{"formula": "InGaZnO4 in the amorphous state", "case": "Zn atom (with a share of the trapped electrons; neighbours O at 1.99, 1.99 and 2.17 Å; nearest metal Ga at 2.43 Å; 4.09 Å from the defect) at interstitial H (charge -1; as a hydroxyl; nearest metals In at 2.5 Å, Ga at 2.6 Å, Ga at 2.7 Å, In at 2.8 Å and Ga at 2.9 Å)", "xc": "DFT (r2SCAN)", "remark": "not checked against measurements; a learned potential made the glass; metals trap two of the electrons, and in HSE06 such forms are almost never as stable as charge +1; without the cell's charged background, about 0.2 eV higher per unit of positive charge; with the core hole its sign may differ", "initial-state contribution to the Zn 1s binding energy shift from the average over Zn atoms in the defect-free film [eV]": 0.60, "initial-state Zn 1s core-level shift (CLS) from the same atom's binding energy in the pristine structure [eV]": 0.26}
{"formula": "bare α-quartz SiO2(0001), closed by siloxane bridges", "case": "gain peak (mostly the rock of CH3 bonded to N; the 2nd highest in wavenumber of 3 such) in the infrared difference spectrum (after less before, reacting groups only, field normal to the surface, 20 cm-1 line width) of the step Hf(NEtMe)4 → Hf(NEtMe)3* + NEtMe*, 1.4 nm² cell", "xc": "r²SCAN+rVV10", "remark": "not checked against measurements; the product may have lower forms", "per-cell gain in infrared absorption intensity, given as that of one equally tall line [km/mol]": 4.9}
{"formula": "m-phase HfO2 with P21/c symmetry", "case": "clamped to the polar phase's (001) plane at +1% biaxial strain, in its own lowest orientation", "xc": "DFT (r2SCAN)", "remark": "not checked against measurements", "smallest pseudocubic lattice constant [angstrom]": 5.080, "second-longest pseudocubic lattice parameter [angstrom]": 5.238, "long-axis lattice parameter of the pseudocubic cell [angstrom]": 5.299}
{"formula": "Si", "sg": "Fd-3m", "case": "under a constant hydrostatic pressure of 4 GPa, in shear on (111) along [11-2], other stresses relaxed, stress and strain counted from the hydrostatic state", "xc": "DFT (r2SCAN)", "normal strain ε_n across the shear plane at γ = 42% [%]": -2.2}